Within rev-vdW-DF2, an ordered monolayer of the carboxylic acid C7H6O2 (R-COOH → RCOO* + ½ H2, R = phenyl) on bare Pt(111) (5 molecules per nm², 2 per cell) (remark: this kind of calculation missed its lab check; such tilts were far too large) is found to have a mean tilt angle θ of the tails relative to the surface normal of 5.5 degrees.

Within RPBE, a single tin atom on the (0001) face of zinc (remark: the same calculation in r2SCAN+rVV10 missed its lab check on barriers) is found to have an adatom migration barrier for hopping in the most favorable direction of 0.045 eV.